DFT results

| formula | space group | system | method | remark | result |
|---|---|---|---|---|---|
| Al$_{3}$PtY$_{3}$Ge$_{2}$ | P$\bar{6}$2m, no. 189 | O$_{i}^{×}$ defect, 27-atom cell | PBEsol | - | density of states N(E) averaged over approximately E$_{F}$ ± 0.4 eV 0.382 states/eV per atom |
| orthorhombic CsTlK₂S₂ | No. 31 | - | r²SCAN | - | average bond length from Tl to its 13 closest atoms 3.760 Å |
| PbSr$_{2}$B$_{3}$P$_{3}$O$_{15}$ | C2, no. 5 | - | HSE06 | - | average bond length from Pb to its 10 closest atoms 2.743 Å; average bond length from Sr to its 10 closest atoms 2.730 Å |
| Ca3Ni7SiGe | R3m | - | PBEsol | - | density of states N(E) averaged over approximately E$_{F}$ ± 0.4 eV 0.586 states/eV per atom; shear modulus (VRH average) 55.05 GPa; Hill Young's modulus E$_{H}$ 141.6 GPa; highest Γ-point phonon frequency of the simulation cell 403.7 cm⁻¹; energy of mixing ΔE$_{mix}$ (reference states: Ca$_{3}$Ni$_{7}$Si$_{2}$ and Ca$_{3}$Ni$_{7}$Ge$_{2}$, both in space group R$\bar{3}$m) 3.128 meV atom⁻¹; Poisson's ratio from the Hill-averaged bulk and shear moduli 0.286 |
| FeGa5 | I4/mcm | - | PBEsol+DMFT | - | long-time d-shell moment in the paramagnet (maximum over sites) 0.578 Bohr magnetons; max. instantaneous d moment 1.764 Bohr magnetons |
| Ge$_{8}$Ru$_{2}$AsP$_{7}$ | P1, no. 1 | far pair | r2SCAN+D3(BJ)-ATM | doubtful: it includes the strain energy of another functional's geometry | pair association energy (negative favors association) 0.015 eV |
| PtGdP(11$\bar{2}$0) | P$\bar{6}$m2, no. 187 | 6.2 Å film | HSE06 | - | magnetization M 2.36 μ_B/atom |
| GaCr$_{8}$Ta$_{3}$ | P3m1, no. 156 | Mo$_{Cr}$ defect (site 2 of 4), 1 in 24 | r²SCAN | - | energy of substitution 0.11 eV |
| BiKTe$_{2}$ | R$\bar{3}$m, no. 166 | - | HSE06 | - | volume per atom 37.1 A^3/atom |
| Cd$_{2}$BaRb$_{2}$Se$_{4}$ | C2/m, no. 12 | - | r²SCAN | - | E$_{form}$ -1.36 eV/atom |
| molybdenum monoarsenide | P$\bar{6}$m2, no. 187 | - | r²SCAN | - | volume per atom 16.1 A^3/atom |
| VBa$_{2}$S$_{4}$ | P2$_{1}$/m, no. 11 | v$_{S}^{×}$ defect (site 1 of 3), 28-atom cell, from the pure elements | r²SCAN | - | defect formation energy 3.24 eV |
| ZrIBr | Cm, no. 8 | - | r2SCAN+D3(BJ) | - | volume per atom 29.8 A^3/atom |
| NiSrSi(110) | P2$_{1}$3, no. 198 | 8.8 Å film | r²SCAN | - | workfunction 2.35 eV |
| Ni$_{4}$PdSc$_{5}$(110) | P4/mmm, no. 123 | 4.5 Å film | r²SCAN | - | workfunction 3.27 eV |
| MgTi | P4/nmm | Sn substituting for Mg, 1 in 18 | HSE12s | - | density of states N(E) averaged over approximately E$_{F}$ ± 0.4 eV 0.519 states/eV per atom |
| ZrMg(001) | P4/nmm, no. 129 | 9.5 Å film | HSE06 | - | calculated VBM–CBM gap 0.00 eV |
| Zr$_{5}$S$_{2}$(001) | C2/c, no. 15 | 6.4 Å film | BEEF-vdW | - | workfunction 3.73 eV |
| CoTeBr | Pmmn, no. 59 | atomically thin sheet, 1 layer | rVV10 | - | workfunction 5.81 eV |
| SmPtSi | I41md | - | MACE-MPA-0 (machine-learned potential) | - | E$_{form}$ -1.15 eV/atom |
| AlGaS$_{3}$ | R32, no. 155 | P$_{S}$ defect (site 1 of 2), 1 in 24 | HSE06 | - | energy of substitution 2.37 eV |
| tin sesquisulfide | - | Sn$_{S}^{×}$ defect (3-fold site) in a sheet, 30-atom cell | HSE06 | - | calculated largest energy gap near the Fermi level 0.534 eV; calculated energy gap between occupied and unoccupied states 0.534 eV |
| Fe3Al | I4/mmm | (100) surface, 4.0 Å film | r²SCAN | - | workfunction 4.75 eV |
| CuCs$_{5}$Sb$_{2}$(10$\bar{1}$0) | R$\bar{3}$m, no. 166 | 9.2 Å film | HSE06 | doubtful: the gap is so narrow that the bands may be crossed or inverted | calculated VBM–CBM gap 0.08 eV |